Relaxed structures from a DFT study of 4H-SiC (P63mc) with Cd on 6.25% of the Si sites (3.0×10²¹ cm⁻³); periodic array of neutral dopants, site beside 4 C (hexagonal), at the undoped r2SCAN lattice

They can include metastable forms, forms that only their symmetry keeps from distorting, and reference structures, such as a clean host or a free molecule. Many lattices were held, and may come from another functional.

A doped cell (CdSi15C16, net moment 0.7 μB), relaxed in r2SCAN on the undoped crystal's lattice:
{"group": "P3m1", "cell": {"a": 6.156, "c": 10.077}, "sites": [["C", "1a", 0, 0, 0.2151], ["C", "1a", 0, 0, 0.6881], ["C", "1b", "1/3", "2/3", 0.9365], ["C", "1c", "2/3", "1/3", 0.4378], ["C", "3d", 0.0007, 0.5004, 0.1884], ["C", "3d", 0.0016, 0.5008, 0.6842], ["C", "3d", 0.1684, 0.3368, 0.4409], ["C", "3d", 0.3743, 0.1872, 0.9275], ["Cd", "1a", 0, 0, 0.0071], ["Si", "1a", 0, 0, 0.4982], ["Si", "1b", "1/3", "2/3", 0.7473], ["Si", "1c", "2/3", "1/3", 0.2503], ["Si", "3d", 0.0014, 0.5007, 0.4996], ["Si", "3d", 0.0034, 0.5017, 0.0021], ["Si", "3d", 0.1668, 0.3336, 0.2549], ["Si", "3d", 0.3386, 0.1693, 0.7452]]}

A doped cell (CdSi15C16, net moment 0.3 μB), relaxed in r2SCAN on the undoped crystal's lattice:
{"group": "P3m1", "cell": {"a": 6.156, "c": 10.077}, "sites": [["C", "1a", 0, 0, 0.1876], ["C", "1a", 0, 0, 0.6871], ["C", "1b", "1/3", "2/3", 0.9302], ["C", "1c", "2/3", "1/3", 0.4623], ["C", "3d", 0.0027, 0.5013, 0.6898], ["C", "3d", 0.0419, 0.521, 0.1761], ["C", "3d", 0.167, 0.334, 0.439], ["C", "3d", 0.3325, 0.1662, 0.9376], ["Cd", "1c", "2/3", "1/3", 0.2536], ["Si", "1a", 0, 0, 0.5003], ["Si", "1a", 0, 0, 0.9997], ["Si", "1b", "1/3", "2/3", 0.7486], ["Si", "3d", 0.0048, 0.5024, 0.9943], ["Si", "3d", 0.1657, 0.3313, 0.2525], ["Si", "3d", 0.3331, 0.1665, 0.7495], ["Si", "3d", 0.5004, 0.0009, 0.5041]]}
